| Formula | Space group | Case | Functional | V/N [Å³ per atom] |
|---|---|---|---|---|
| BiAuCs2Br6 | P4/mmm, no. 123 | under 1 GPa pressure | PBEsol | 34.5 |